{"compound": "4H-SiC", "system": "P(Si)–Va(Si) center, 4H polytype, charge -2, spin 1/2, on the hexagonal site of Si and the quasi-cubic site of Si, about C1 symmetry, nucleus: C with 3 Si at 1.83 Å, with the most spin", "method": "hybrid DFT (HSE06)", "isotropic ¹³C hyperfine coupling constant [MHz]": 116, "¹³C anisotropic hyperfine parameter b (A∥ = a + 2b) [MHz]": 57.3, "site spin magnetisation (Voronoi-cell integration) [electrons]": 0.657, "s-orbital spin population in the atom's PAW sphere [electrons]": 0.027, "p-orbital spin population in the atom's PAW sphere [electrons]": 0.326}